Computed values

* baddeleyite (ZrO2), (H_i + Cl_O) complex, charge -1, spin 1/2, on the O site with 3 Zr at a mean 2.09 Å, about C1 symmetry, nucleus: Zr with 7 O at 2.05 to 2.34 Å and 1 Cl at 3.28 Å, 4.02 Å from the atom with the most spin: DD-PBE0 on HSE06 geometries (remark: hardly checked against measurements for such a metal; the orbital term is left out, and may be large; the isotropic part lacks core polarization) ⁹¹Zr dipolar hyperfine term T (A∥ = a_iso + 2T) 0.95 MHz